Calculated properties

Y-Pd-Au compound YPd2Au in P4/mmm | r2SCAN meta-GGA | D(EF): 0.18 per eV per atom
rubidium calcium iron arsenide (RbCaFe4As4) in P4/mmm | r2SCAN meta-GGA | D(EF): 0.56 per eV per atom
HfPt5Si in P4/mmm | r2SCAN meta-GGA | D(EF): 0.15 per eV per atom
scandium nickel silicide (ScNi3Si2) in P6/mmm | r2SCAN meta-GGA | D(EF): 0.58 per eV per atom
cesium potassium uranium oxide (Cs3K2UO6) in C2/m | r2SCAN meta-GGA | D(EF): 0.30 per eV per atom
W in Pm-3n | r2SCAN meta-GGA | D(EF): 0.30 per eV per atom
ZrTa2Ga4 in I4/mmm | r2SCAN meta-GGA | D(EF): 0.21 per eV per atom
Heusler Co2TiAl in Fm-3m | r2SCAN meta-GGA | D(EF): 0.25 per eV per atom
Zr-Ir-Au compound Zr2Ir2Au in P4/mbm | r2SCAN meta-GGA | D(EF): 0.53 per eV per atom
Co-Pt-Zn compound CoPt15Zn4 in P4/mmm | r2SCAN meta-GGA | D(EF): 0.83 per eV per atom
nickel zinc silicide (Ni2ZnSi) in Fm-3m | r2SCAN meta-GGA | D(EF): 0.40 per eV per atom
Y-Sc-Cu compound Y2Sc3Cu2 in C2/m | r2SCAN meta-GGA | D(EF): 0.69 per eV per atom
Zr8Bi2S in C2/m | r2SCAN meta-GGA | D(EF): 0.64 per eV per atom
Mg2Nb2Ir3 in R-3m | r2SCAN meta-GGA | D(EF): 0.32 per eV per atom
silver rhenium chloride (Ag3ReCl8) in C222 | r²SCAN+rVV10 | D(EF): 0.36 per eV per atom
sodium cadmium germanide (NaCdGe) in Imm2 | r2SCAN meta-GGA | D(EF): 0.26 per eV per atom
Y-Au-Ga compound Y2Au3Ga6 in P-62m | r2SCAN meta-GGA | D(EF): 0.36 per eV per atom
Mn-Fe compound MnFe in Imma | r2SCAN meta-GGA | D(EF): 0.51 per eV per atom
SrNi2In in R-3m | r2SCAN meta-GGA | D(EF): 0.67 per eV per atom
La-Zn-Sn compound La4ZnSn3 in Pmm2 | r2SCAN meta-GGA | D(EF): 0.54 per eV per atom
RuRhIn2 in P4/mmm | r2SCAN meta-GGA | D(EF): 0.38 per eV per atom
PaBe13 in Fm-3c | r2SCAN meta-GGA | D(EF): 0.30 per eV per atom
AgSnTeS4 in Imma | r2SCAN meta-GGA | D(EF): 0.33 per eV per atom
CoAs in Pnma | r2SCAN meta-GGA | D(EF): 0.35 per eV per atom